Computed values

Compound  Case  Functional  Remark  Solution energy (taking up rock-salt CaO and giving off corundum) [eV per Ca]  Magnitude of the change on doping in the vacuum-level step [eV]
substrate-free alpha-Al2O3 film (R-3c corundum) with (0001) orientation and 7 layers of cations  indexed on a 4.8 × 4.8 × 13.0 Å cell, 2×2 cell, bare, doped with 2 Ca for Al and 1 O vacancy per 78 Å² cell, dopants in the middle layers  r2SCAN+rVV10  not checked against measurements; includes a lasting rearrangement of the host  2.303  0.42